Calculated properties

[ωB97M-V/SMD//B3LYP-D4] the aqueous cleavage of the Sn-N bond of Sn(OH)3-NHSn(OH)3 (a cluster model of the oxidised surface of a nitride of Sn) by HF with H3O⁺, 3 further explicit waters, etchant at 1 mol/L, its parts already together, a path on which the metal first binds the new group (remark: this method missed its lab check; includes the metal's uptake of water; the metal may hold too few waters; forms with a further bridge, which can be much lower, were left out): electronic energy of the reactant complex relative to the separated reactants = -215.7 kJ/mol, electronic energy of the first transition state relative to the separated reactants (Sn-F forms) = -198.8 kJ/mol, electronic energy of the intermediate relative to the separated reactants (with the bond whole and a new group other than water on the metal) = -266.6 kJ/mol, electronic energy of the second transition state relative to the separated reactants (Sn-N breaks) = -183.6 kJ/mol, electronic energy of the product complex relative to the separated reactants = -263.1 kJ/mol